MgSc2Rh in P4/mmm | DFT (LDA) | bulk modulus K: 75 GPa
monoclinic manganese(II) molybdate in C2/c, No. 15, fixed CuMoO4 cell | DFT-HSE06 | net magnetic moment μ: 0.83 μ_B/atom
monoclinic Bi4O12ScY3 in Pm, No. 6 | DFT-PBEsol | frequency of the lowest Γ-point optical mode (negative values denote imaginary frequencies): -62.59 cm⁻¹ | one-third of the trace of the high-frequency dielectric tensor: 6.006 | isotropically averaged refractive index n(λ → ∞): 2.451
tetragonal BLa2Pd4Pt2 in I4/mmm, No. 139, biaxial ε∥ = +1%, (001) plane | PET-MAD-S 1.6 (machine-learned potential) | V/N: 17.7 Å³ per atom
orthorhombic AuMgRbTe2 in Cmme, No. 67 | DFT-r2SCAN | a-axis length: 6.821 Å | cell parameter along the b axis: 15.28 Å | lattice parameter c: 6.639 Å | calculated density: 5.393 g/cm³ | avg. NN distance rNN: 2.893 Å
orthorhombic HgMgSe3Zn in Imm2, No. 44 | DFT-r2SCAN | hole effective mass (harmonic mean over directions): 0.297 mₑ
orthorhombic Ag2CuPS4 in Ama2, No. 40 | WC (remark: doubtful: it includes the strain energy of another functional's geometry) | energy relative to the I-4 ordering: 9.870 meV per atom
BaSb5O8 in P4/m | r2SCAN-L | V/N: 17.0 Å³ per atom
tetragonal carbon ditelluride in P42/mnm, No. 136, 8 GPa | PBEsol+D3(BJ) | calculated Eg: 0.00 eV
LaCdPSe in R-3m | DFT-r2SCAN | bulk modulus K: 28 GPa
monoclinic ordered Cd0.25Hg0.25Zn0.5Te in Pm, No. 6, biaxial ε∥ = -1.2%, (001) plane | DFT-r2SCAN | hole effective mass (harmonic mean over directions): 0.201 mₑ | E(ε) − E(0): 2.346 meV per atom | avg. in-plane stress (+ = tension): -0.943 GPa
Li5RhO4 in C2/m | DFT-r2SCAN | maximum spin magnetic moment on a single atom: 1.415 μ_B
tetragonal AuCr2Ni in P4/mmm, No. 123, uniaxial ε_[110] = +2.4%, ε⊥ = 0 | DFT-HSE06 (remark: doubtful) | E(ε) − E(0): 3.386 meV per atom | uniaxial stress (tension positive): 2.982 GPa
monoclinic Se2SnTe2Ti in P2/m, No. 10 | HSE06+D3(BJ) | calculated Eg: 0.00 eV
triclinic C14H16N2S6 in P-1, No. 2, 4 GPa | TM (remark: doubtful) | hole effective mass (harmonic mean over directions): 1.302 mₑ
Ru3Ir in P3m1, -3.6% biaxial strain in the (0001) plane | PET-OMAD-S (machine-learned potential) | V/N: 12.8 Å³ per atom
PtI2Br in C2/c, +2% biaxial strain in the (001) plane | DFT-PBEsol (remark: doubtful: the gap is so narrow that the bands may be crossed or inverted) | calculated Eg: 0.14 eV
CdZnS2 in P3m1, +1% biaxial strain in the (0001) plane | DFT-PBEsol | a-axis length: 3.977 Å | lattice parameter c: 19.46 Å | calculated density: 4.522 g/cm³ | avg. NN distance rNN: 2.391 Å | minimum first-shell coordination distance d_min of S: 2.319 Å | longest S bond length in the first coordination shell: 2.519 Å
cubic F6MgMnRb2 in Fm-3m, No. 225, (001)-layered antiferromagnetic order | TPSSh | net magnetic moment μ: 0.00 μ_B/atom
trigonal CInNbSc in P-3m1, No. 164 | MACE-MPA-0 (machine-learned potential) | frequency of the lowest Γ-point optical mode (negative values denote imaginary frequencies): 56.01 cm⁻¹
phi-AgIn2 in I4/mcm, +1% uniaxial strain along [110] | r2SCAN+D3(BJ)-ATM+SOC | D(E) averaged from about 0.2 eV below to about 0.2 eV above EF: 0.379 states/eV per atom
cubic Pb4Po3Te in Pm-3m, No. 221 | DFT-PBEsol | frequency of the lowest Γ-point optical mode (negative values denote imaginary frequencies): 11.26 cm⁻¹
hexagonal CuGaZr in P63/mmc, No. 194 | DFT-PBEsol | V/N: 16.1 Å³ per atom
trigonal ordered Ta0.5Nb0.5Ru2 in P-3m1, No. 164, fixed TaNbCo4 cell | HISS | calculated Eg: 0.00 eV